{"formula": "Ca8 Cd1 In1 Zn6", "sg": "Cmmm", "xc": "DFT (PBEsol)", "enthalpy of formation [eV/atom]": -0.25}
{"formula": "K1 Na2 P1", "sg": "Pmmn", "xc": "DFT (r2SCAN)", "volume per atom [Å3/atom]": 27.8}